β-BeO by HSE06 hybrid DFT => onset of the high-absorption region (α ≥ 10/μm) 9.846 eV, R at 589 nm 5.656 %, n at 589 nm 1.624, k (589 nm) 0.000, n at 193 nm 1.718, k (193 nm) 0.000; vs experiment: BeO (P63mc): refractive index = 1.724 (at 589 nm)
Be6NiZn (space group R-3m), (11-20) surface, 3.7 Å film by SG4 (remark: doubtful: it includes the strain energy of another functional's geometry) => surface formation energy 1.9 J/m^2
alpha-Y2NCl3, S_Cl center (3-fold site), 1 out of 12 by DFT (PBEsol) => net μ_spin per cell 1 Bohr magnetons, max. atomic spin moment ms 0.593 Bohr magnetons
Sr2Ag2In (space group P4/mbm) by PET-MAD-S 1.6 (machine-learned potential) (remark: without LO-TO splitting) => highest phonon wavenumber at q = 0 (without LO–TO splitting) 138 1/cm